{"compound": "MgNH", "space_group": "P4/nmm", "method": "vdW-DF-cx", "density [g/cm³]": 2.02}
{"compound": "RbClF2", "space_group": "P4/mmm", "method": "r2SCAN+rVV10", "density [g/cm³]": 3.10, "energy above competing phases [meV/atom]": 10, "cohesive energy [eV/atom]": 2.82}
{"compound": "YSrSi₂", "space_group": "Amm2, #38", "method": "r2SCAN meta-GGA", "density [g/cm³]": 3.94, "energy above competing phases [meV/atom]": 106, "cohesive energy [eV/atom]": 4.43, "states at Fermi level [per eV per atom]": 0.56}
{"compound": "ordered Ba₀.₂Sr₀.₈O", "space_group": "I4/mmm, #139", "method": "r2SCAN+rVV10", "density [g/cm³]": 5.28, "energy above competing phases [meV/atom]": 27, "cohesive energy [eV/atom]": 5.40}
{"compound": "CuS", "space_group": "F-43m", "method": "r2SCAN meta-GGA", "density [g/cm³]": 4.61, "energy above competing phases [meV/atom]": 15, "cohesive energy [eV/atom]": 3.70, "states at Fermi level [per eV per atom]": 0.82, "measured": "CuS (P63/mmc): cohesive energy = 670.2 kJ/mol (298 K); CuS (hexagonal, P63/mmc): density = 4.76 g/cm³ (298 K)"}
{"compound": "AgTaS3", "space_group": "Cmcm", "method": "r2SCAN meta-GGA", "density [g/cm³]": 6.86, "energy above competing phases [meV/atom]": 0, "cohesive energy [eV/atom]": 4.74, "states at Fermi level [per eV per atom]": 0.01, "measured": "AgTaS3 (phase not stated): density = 6.82 g/cm³ (orthorhombic, layered)"}
{"compound": "B2 MnV", "method": "r2SCAN meta-GGA", "density [g/cm³]": 6.68, "energy above competing phases [meV/atom]": -57, "cohesive energy [eV/atom]": 4.17, "states at Fermi level [per eV per atom]": 0.62}
{"compound": "Sn₃Ir₂RuAc₃", "space_group": "P-62m, #189", "method": "BEEF-vdW", "density [g/cm³]": 11.11, "states at Fermi level [per eV per atom]": 0.68}
{"compound": "GaPt₂Sr", "space_group": "R-3m, #166", "method": "DFT (PBEsol)", "density [g/cm³]": 10.50, "states at Fermi level [per eV per atom]": 0.38}
{"compound": "TlSn2Te3", "space_group": "P-3m1", "method": "r2SCAN+rVV10", "density [g/cm³]": 7.10, "cohesive energy [eV/atom]": 3.10, "states at Fermi level [per eV per atom]": 0.497}
{"compound": "ordered SiI₀.₅Br₀.₅", "space_group": "P3m1, #156", "method": "r2SCAN+rVV10", "density [g/cm³]": 3.78, "energy above competing phases [meV/atom]": 86, "cohesive energy [eV/atom]": 3.46}
{"compound": "IrLaP", "space_group": "I4₁md, #109", "method": "r2SCAN meta-GGA", "density [g/cm³]": 9.68, "energy above competing phases [meV/atom]": 35, "states at Fermi level [per eV per atom]": 0.55}
{"compound": "SnAl₂Te₄", "space_group": "R-3m, #166", "method": "DFT (PBEsol)", "density [g/cm³]": 4.98}
{"compound": "Zn2SnGeAs4", "space_group": "I-4", "method": "r2SCAN meta-GGA", "density [g/cm³]": 5.40, "energy above competing phases [meV/atom]": 6}
{"compound": "CsI₂F₃", "space_group": "I4/mmm, #139", "method": "r2SCAN+rVV10", "density [g/cm³]": 4.31, "energy above competing phases [meV/atom]": 182, "cohesive energy [eV/atom]": 2.62}
{"compound": "lead tellurite (PbTeO₃)", "space_group": "P2₁/m, #11", "method": "r2SCAN+rVV10", "density [g/cm³]": 7.56, "energy above competing phases [meV/atom]": 45, "cohesive energy [eV/atom]": 4.05, "measured": "PbTeO3 (matthiasweilite, triclinic, P-1): density = 7.314 g/cm³ (X-ray density)"}
{"compound": "ThPdIn", "space_group": "P-62m", "method": "r2SCAN meta-GGA", "density [g/cm³]": 10.76, "energy above competing phases [meV/atom]": -53, "cohesive energy [eV/atom]": 4.96, "states at Fermi level [per eV per atom]": 0.48}
{"compound": "Zn₂Ni₃Ca", "space_group": "P6/mmm, #191", "method": "r2SCAN meta-GGA", "density [g/cm³]": 6.57, "energy above competing phases [meV/atom]": -13, "cohesive energy [eV/atom]": 3.42, "states at Fermi level [per eV per atom]": 0.59}
{"compound": "Th3Al2C", "space_group": "P4132", "method": "r2SCAN meta-GGA", "density [g/cm³]": 9.06, "energy above competing phases [meV/atom]": 139, "cohesive energy [eV/atom]": 5.70, "states at Fermi level [per eV per atom]": 0.89}
{"compound": "Li3AlCl6", "space_group": "R3", "method": "r2SCAN+rVV10", "density [g/cm³]": 1.83, "energy above competing phases [meV/atom]": 49, "cohesive energy [eV/atom]": 3.62}
{"compound": "MoMnRh2", "space_group": "I4/mmm", "method": "r2SCAN meta-GGA", "density [g/cm³]": 10.48, "energy above competing phases [meV/atom]": 62, "cohesive energy [eV/atom]": 5.18, "states at Fermi level [per eV per atom]": 0.81}
{"compound": "ordered Na₀.₅Li₀.₅Hg", "space_group": "Cmcm, #63", "method": "r2SCAN meta-GGA", "density [g/cm³]": 8.17, "energy above competing phases [meV/atom]": 29, "states at Fermi level [per eV per atom]": 0.34}
{"compound": "ZnGeI₂F₂", "space_group": "C2, #5", "method": "r2SCAN+rVV10", "density [g/cm³]": 4.23, "energy above competing phases [meV/atom]": 107, "cohesive energy [eV/atom]": 3.10}
{"compound": "Cs₂SbO₆P", "space_group": "Cmcm, #63", "method": "r2SCAN meta-GGA", "density [g/cm³]": 4.61, "energy above competing phases [meV/atom]": -39, "cohesive energy [eV/atom]": 4.59}
{"compound": "BiBa₃N", "space_group": "R3m, #160", "method": "r2SCAN+rVV10", "density [g/cm³]": 6.30, "cohesive energy [eV/atom]": 3.84}
{"compound": "InNa₅O₄", "space_group": "Pmmn, #59", "method": "r2SCAN meta-GGA", "density [g/cm³]": 3.21, "energy above competing phases [meV/atom]": 6, "cohesive energy [eV/atom]": 3.48}
{"compound": "TaCaN₂", "space_group": "P6₃/mmc, #194", "method": "DFT (PBEsol)", "density [g/cm³]": 8.77, "states at Fermi level [per eV per atom]": 0.33}
{"compound": "Sc3BeC4", "space_group": "Immm", "method": "r2SCAN meta-GGA", "density [g/cm³]": 3.62, "energy above competing phases [meV/atom]": 46, "cohesive energy [eV/atom]": 6.29, "states at Fermi level [per eV per atom]": 0.29}
{"compound": "GaCdBa", "space_group": "P-6m2, #187", "method": "r2SCAN+rVV10", "density [g/cm³]": 5.88, "energy above competing phases [meV/atom]": 73, "cohesive energy [eV/atom]": 2.60, "states at Fermi level [per eV per atom]": 0.41}
{"compound": "Au₂PdHf", "space_group": "Pmmn, #59", "method": "r2SCAN meta-GGA", "density [g/cm³]": 16.41, "energy above competing phases [meV/atom]": -13, "cohesive energy [eV/atom]": 4.98, "states at Fermi level [per eV per atom]": 0.35}
{"compound": "ordered Nb₆Sn₀.₅Ge₀.₅Sb", "space_group": "Fm-3, #202", "method": "r2SCAN meta-GGA", "density [g/cm³]": 8.86, "energy above competing phases [meV/atom]": 14, "cohesive energy [eV/atom]": 5.91, "states at Fermi level [per eV per atom]": 0.96}
{"compound": "Ta2W2Al11", "space_group": "C2/m", "method": "r2SCAN meta-GGA", "density [g/cm³]": 7.43, "energy above competing phases [meV/atom]": 24, "cohesive energy [eV/atom]": 5.02, "states at Fermi level [per eV per atom]": 0.38}